First-principles data

With ωB97M-V without VV10//ωB97X-D3(BJ), we obtain for gaseous TeHBr (name: bromohydridotellurium) (remark: not checked against measurements) a static isotropic electronic polarizability α_iso of 9.45 Å3.

Calculations on gaseous CuBr (name: copper monobromide) with ωB97M-V without VV10//ωB97X-D3(BJ) (remark: not checked against measurements) yield a static isotropic electronic polarizability α_iso of 6.89 Å3.

With ωB97M-V without VV10//ωB97X-D3(BJ), we obtain for gaseous Pd(acac)2 (name: bis(acetylacetonato)palladium) (remark: not checked against measurements) a static isotropic electronic polarizability α_iso of 26.9 Å3.

Calculations on gaseous TeF6 (name: tellurium hexafluoride) with ωB97M-V without VV10//ωB97X-D3(BJ) (remark: not checked against measurements) yield a static isotropic electronic polarizability α_iso of 5.91 Å3.

Calculations on gaseous SnF3 (name: tin trifluoride) with ωB97M-V without VV10//ωB97X-D3(BJ) (remark: not checked against measurements) yield a static isotropic electronic polarizability α_iso of 5.48 Å3.

With ωB97M-V without VV10//ωB97X-D3(BJ), we obtain for gaseous PCl2(NHtBu) (name: (tert-butylamino)dichlorophosphine) (remark: not checked against measurements) a static isotropic electronic polarizability α_iso of 16.9 Å3.

With ωB97M-V without VV10//ωB97X-D3(BJ), we obtain for gaseous Mo(NtBu)H (name: (tert-butylimido)hydridomolybdenum) (remark: not checked against measurements) a static isotropic electronic polarizability α_iso of 17.2 Å3.

With ωB97M-V without VV10//ωB97X-D3(BJ), we obtain for gaseous GeCl3(NHMe) (name: trichloro(methylamino)germane) (remark: not checked against measurements) a static isotropic electronic polarizability α_iso of 13.6 Å3.

With ωB97M-V without VV10//ωB97X-D3(BJ), we obtain for gaseous SbMe2(NCO) (name: (isocyanato)dimethylantimony) (remark: not checked against measurements) a static isotropic electronic polarizability α_iso of 13.5 Å3.

Calculations on gaseous InMe2(nBu) (name: butyldimethylindium) with ωB97M-V without VV10//ωB97X-D3(BJ) (remark: not checked against measurements) yield a static isotropic electronic polarizability α_iso of 17.1 Å3.

Calculations on gaseous SiH2Ph (name: dihydrido(phenyl)silicon) with ωB97M-V without VV10//ωB97X-D3(BJ) (remark: not checked against measurements) yield a static isotropic electronic polarizability α_iso of 15.8 Å3.

With ωB97M-V without VV10//ωB97X-D3(BJ), we obtain for gaseous B(allyl)Me2 (name: (allyl)dimethylborane) (remark: not checked against measurements) a static isotropic electronic polarizability α_iso of 11.8 Å3.

With ωB97M-V without VV10//ωB97X-D3(BJ), we obtain for gaseous Sn(OMe)2 (name: dimethoxotin) (remark: not checked against measurements) a static isotropic electronic polarizability α_iso of 11.3 Å3.

Calculations on gaseous AlH2(tBu) (name: (tert-butyl)dihydridoaluminium) with ωB97M-V without VV10//ωB97X-D3(BJ) (remark: not checked against measurements) yield a static isotropic electronic polarizability α_iso of 12.1 Å3.

With ωB97M-V without VV10//ωB97X-D3(BJ), we obtain for gaseous FeBr2(CO) (name: dibromo(carbonyl)iron) (remark: not checked against measurements) a static isotropic electronic polarizability α_iso of 12.9 Å3.

Calculations on gaseous ClF2 (name: chlorine difluoride) with ωB97M-V without VV10//ωB97X-D3(BJ) (remark: not checked against measurements) yield a static isotropic electronic polarizability α_iso of 3.82 Å3.